First-principles data

gas-phase reaction Rh(iPr-amd)(chd) + H2 → RhH(chd) + HiPr-amd, chd: 1,3-cyclohexadiene, iPr-amd: N,N'-diisopropylacetamidinato; PBE0-D3(BJ) (remark: not checked against measurements); enthalpy of reaction at 298 K 142.5 kJ/mol; entropy of reaction, ΔS_rxn (T = 298 K, P = 1 bar) 81 J/(mol K)
monoclinic hafnium dioxide, interstitial C, charge +1, spin 1/2, about C1 symmetry, nucleus: C with 2 O at 1.41 to 1.42 Å and 2 Hf at 2.32 to 2.39 Å, part of the defect and with the most spin; HSE06; ¹³C hyperfine A-tensor eigenvalue closest to zero 53.9 MHz; intermediate-magnitude principal value of the ¹³C hyperfine tensor 56.2 MHz; ¹³C hyperfine tensor eigenvalue with the largest absolute value 257 MHz; core-polarization contribution to the ¹³C isotropic hyperfine coupling constant -74.2 MHz